With r²SCAN+rVV10, we obtain for LiCs2SbCl6 [Fm-3m] a cell volume per atom of 28.2 Å^3/atom.

Calculations on CsBr2Cl [Pmc2_1] with r²SCAN+rVV10 with independent particles and HSE06's gap, at 589 nm yield a double refraction at 589 nm (if that is longer than the direct-gap wavelength) of 0.938 and a sub-direct-gap refractive index n(589 nm) of 2.21.